We ran HSE06-D3(BJ)//r²SCAN+rVV10 on the reaction [C6H6N]* + Ru(tmm)(CO)3 → [C6H6N]Ru(tmm)(CO)2* + CO (Ru(tmm)(CO)3 = tricarbonyl(trimethylenemethane)ruthenium) at a full inhibitor layer of aniline (bound by aniline → C6H6N* + H*; 1.4 per nm²) on a-SiO₂ in the dried state (surface concentration of free OH: 1.4/nm²) with Si sites that are strained and exposed (supercell area of 1.45 nm²) (remark: not checked against measurements; an unconfirmed saddle; one patch of a glass that a learned potential made; the slab has a lower form) and found that its transition-state energy (relative to the separated reactants) is 1.13 eV and its activation barrier (from the adsorbed state) is 1.87 eV.